Computed values

4H-SiC [P6₃mc], defect pair of a scandium dopant on a silicon site and the oxygen interstitial, 4H polytype, charge -3, on the Si site with 4 C at 1.88 to 1.89 Å, atom: C with 3 Si at 1.79 to 1.86 Å and 1 Sc at 2.17 Å, 2.2 Å from the defect by r²SCAN ΔSCF (remark: such values missed their lab check) => carbon 1s core-electron binding energy minus its value at the same site in the defect-free lattice -2.58 eV, C 1s binding energy minus its site-averaged value in the defect-free lattice -2.60 eV, C 1s BE shift due to initial-state effects, relative to the same lattice site in the pristine bulk -2.50 eV, final-state term of the C 1s CLS (referenced to the equivalent site in the defect-free bulk) -0.08 eV
SiO₂/4H-SiC structure (polar faces) after nitridation, C atom (bonded to 4 Si at 1.79 to 1.86 Å; 2.7 Å from the defect's centre; 1.6 Å into the 4H-SiC from the interface at the Si face (0001) of 4H-SiC) at interstitial H (charge 0; spin moment 1 μB; 1.1 Å into the amorphous SiO2 from the interface at the Si face (0001) of 4H-SiC) in a stack by PBEsol ΔSCF on HSE06 geometries (remark: atoms' shifts narrowly missed their lab check; one small model of the interface; the mean of any spin-split line) => C 1s core-level shift relative to the same atom in the defect-free structure 0.56 eV
bare (001) surface of monoclinic HfO₂, C atom (bonded to 3 H and Al; one of 2 alike) of intact adsorbed AlMe2(OiPr), coverage 0.95 per nm² by HSE06 ΔSCF on r²SCAN+rVV10 geometries (remark: not checked against measurements; the surface is metastable, as it has a lower form; at best metastable, as a reacted form is lower; a bond of the surface opens) => C 1s CLS (reference: C bonded to 3 H and Al in AlMe2(OiPr) gas) -1.09 eV
clean α-Al₂O₃(0001) slab, C atom (bonded to O and Co; C-O 1.17 Å, C-Co 1.74 Å; one of 2 alike) of intact adsorbed dicobalt hexacarbonyl tert-butylacetylene, coverage 0.73 per nm² by PBEsol ΔSCF on r²SCAN+rVV10 geometries (remark: not checked against measurements; a bond of the surface opens; less sure, as electrons probably drifted into a level that the hole pulls down) => core-level C 1s binding-energy shift (relative to C bonded to O and Co in gaseous CCTBA, a mean over 6 such atoms) -0.05 eV
0.25 ML O(hcp)/Ru(0001)-(2×2), C atom (bonded to 2 H, O and C; one of 3 alike) of intact adsorbed (3-aminopropyl)triethoxysilane, coverage 0.57 per nm² by r²SCAN ΔSCF on r²SCAN+rVV10 geometries (remark: not checked against measurements; the hole is probably overscreened in this small cell) => core-level C 1s binding-energy shift (relative to C bonded to 2 H, O and C in gaseous APTES, after adding the adsorbate-free surface's work function) 0.57 eV, final-state (screening) part of the C 1s shift (relative to C bonded to 2 H, O and C in gaseous APTES, after adding the adsorbate-free surface's work function) -1.19 eV
(110) surface of molybdenum with a 2×1 superstructure of oxygen in threefold hollows at half-monolayer coverage, C atom (bonded to 3 H and N; one of 8 alike) of intact adsorbed Zr(NMe2)4, coverage 0.89 per nm² by r²SCAN ΔSCF on r²SCAN+rVV10 geometries (remark: not checked against measurements; partly dissociated, with a bond stretched by over 18%) => core-level C 1s binding-energy shift (relative to C bonded to 3 H and N in gaseous Zr(NMe2)4, a mean over 8 such atoms, after adding the adsorbate-free surface's work function) -0.53 eV, initial-state part of the C 1s shift (relative to C bonded to 3 H and N in gaseous Zr(NMe2)4, a mean over 8 such atoms, after adding the adsorbate-free surface's work function) 1.45 eV, final-state (screening) part of the C 1s shift (relative to C bonded to 3 H and N in gaseous Zr(NMe2)4, a mean over 8 such atoms, after adding the adsorbate-free surface's work function) -1.98 eV
dried amorphous SiO2, with strained, exposed Si and 1.4 free OH per nm², C atom (bonded to 3 H and N; C-N 1.50 Å) of intact adsorbed Hf(NEtMe)4, coverage 0.69 per nm² by HSE06 ΔSCF on r²SCAN+rVV10 geometries (remark: not checked against measurements; one small patch, and a learned potential made the glass; the surface is metastable, as it has a lower form; at best metastable, as a reacted form is lower) => core-level C 1s binding-energy shift relative to C bonded to 3 H and N in gaseous Hf(NEtMe)4, a mean over 4 such atoms 0.86 eV
adsorbate-free β-Si₃N₄(0001), C atom (bonded to 3 H and Pt; C-Pt 1.99 Å) of intact adsorbed Pt(MeCp)Me3, coverage 0.67 per nm² by r²SCAN ΔSCF on r²SCAN+rVV10 geometries (remark: not checked against measurements; the surface is metastable, as it has a lower form; partly dissociated, with a bond stretched by over 18%; at best metastable, as a reacted form is lower) => core-level C 1s binding-energy shift (relative to C bonded to 3 H and Pt in gaseous Pt(MeCp)Me3) 1.67 eV, initial-state part of the C 1s shift (relative to C bonded to 3 H and Pt in gaseous Pt(MeCp)Me3) 3.04 eV, final-state (screening) part of the C 1s shift (relative to C bonded to 3 H and Pt in gaseous Pt(MeCp)Me3) -1.37 eV
bare Rh(111) surface, C atom (in CH3; bonded to 3 H, and to 2 Rh of the surface) of the adsorbed product of the step OMe* → O* + CH3* (earlier: OMe is adsorbed alone), coverage 1.01 per nm² by r²SCAN ΔSCF on r²SCAN+rVV10 geometries (remark: not checked against measurements; the product may have lower forms) => core-level C 1s binding-energy shift (relative to C bonded to 3 H and O in gaseous MeOH, after adding the adsorbate-free surface's work function) -3.92 eV, initial-state part of the C 1s shift (relative to C bonded to 3 H and O in gaseous MeOH, after adding the adsorbate-free surface's work function) 0.29 eV, final-state (screening) part of the C 1s shift (relative to C bonded to 3 H and O in gaseous MeOH, after adding the adsorbate-free surface's work function) -4.21 eV
bare (-111) surface of monoclinic ZrO₂, C atom (in CF; bonded to F, and to O and Zr of the surface) of reacted CF2 (split into CF (on O and Zr) and F (on Zr)), coverage 0.75 per nm² by HSE06 ΔSCF on r²SCAN+rVV10 geometries (remark: not checked against measurements; other products may be lower; less sure, as electrons probably drifted into a level that the hole pulls down) => C 1s chemical shift referenced to the carbon atom bonded to 2 F in the free CF₂ molecule -4.74 eV
bare Cu(111), C atom (bonded to O and 2 C; one of 2 alike) of intact adsorbed 2,2,6,6-tetramethyl-3,5-heptanedione (enol), coverage 0.67 per nm² by r²SCAN ΔSCF on r²SCAN+rVV10 geometries (remark: not checked against measurements) => core-level C 1s binding-energy shift (relative to C bonded to O and 2 C in gaseous Hthd, a mean over 2 such atoms, after adding the adsorbate-free surface's work function) -1.56 eV, initial-state part of the C 1s shift (relative to C bonded to O and 2 C in gaseous Hthd, a mean over 2 such atoms, after adding the adsorbate-free surface's work function) 1.29 eV, final-state (screening) part of the C 1s shift (relative to C bonded to O and 2 C in gaseous Hthd, a mean over 2 such atoms, after adding the adsorbate-free surface's work function) -2.85 eV
(001)-oriented anatase TiO₂ after surface hydroxylation (4.7 × 10¹⁴ terminal OH groups/cm²), C atom (bonded to 3 H and C) of intact adsorbed BuNH2, coverage 0.78 per nm² by HSE06 ΔSCF on r²SCAN+rVV10 geometries (remark: not checked against measurements; the real surface's full reconstruction is left out; at best metastable, as a reacted form is lower) => core-level C 1s binding-energy shift (relative to C bonded to 3 H and C in gaseous BuNH2) -0.29 eV